Within a mean-field microkinetic model on RPBE//rev-vdW-DF2 (worse than guessing on published processes), thermal ALD of MoSi2 on Si-terminated tetragonal MoSi2(112) using MoF5 and then SiH3N(CH3)2 (doses: 10 Pa for 2 s then 100 Pa for 10 s, with 5 s purges) (remark: this model missed its lab check; growth from the precursor alone may be false; saturation is unsure, as dense layers rebuild the surface; no growth of MoSi2; that may be false, as this functional puts deposition too far uphill; not yet steady) is found to have a net Mo growth per cycle (200 °C) of 0.00 atoms/nm² and a net Si growth per cycle (200 °C) of -0.026 atoms/nm².
Within a mean-field microkinetic model on RPBE//rev-vdW-DF2 (worse than guessing on published processes), the thermal ALD recipe for Mo on Mo(110) (Mo(acac)3 dose, purge, O2 dose, purge) (doses: 10 Pa for 2 s then 100 Pa for 10 s, with 5 s purges, acac: acetylacetonate) (remark: this model missed its lab check; the precursor already loosens a ligand as it lands; the model has no sink for the precursor's carbon, so any that stays limits growth; saturation is unsure, as dense layers rebuild the surface; self-limited growth) is found to have a net Mo growth per cycle (400 °C) of 0.80 atoms/nm².
Within a mean-field microkinetic model on r2SCAN+rVV10//rev-vdW-DF2 (worse than guessing on published processes), thermal ALD of Mo3Si on Si-terminated Mo3Si(110) from Mo((CH3)3CN)2(N(CH3)2)2, then Si3H8 (doses: 10 Pa for 2 s then 100 Pa for 10 s, with 5 s purges) (remark: this model missed its lab check; growth from the precursor alone may be false; the model has no sink for the precursor's carbon, so any that stays limits growth; saturation is unsure, as dense layers rebuild the surface; unlimited, CVD-like growth from an endless supply of gas, off the film's composition, with solid Si3N4 favoured; the precursor alone deposits more if its residues can form a compound) is found to have a net Mo growth per cycle (400 °C) of 1.7 atoms/nm² and a net Si growth per cycle (400 °C) of 3.5 atoms/nm².